DFT results

compound	system	functional	remark	shortest bond from adsorbate Co to surface Pt [Å]	shortest bond from adsorbate C to surface Pt [Å]	largest change in Co-C bond length on adsorption [Å]	largest change in Co-Co bond length on adsorption [Å]	largest change in C-H bond length on adsorption [Å]
tert-butylacetylene dicobalt hexacarbonyl on bare Pt(111)	coverage 0.94 per nm², intact	r2SCAN+rVV10	the program warned about an electronic state; partly dissociated, with a bond stretched by over 18%; at best metastable, as a reacted form is lower in r2SCAN+rVV10	2.73	1.97	1.569	0.274	0.067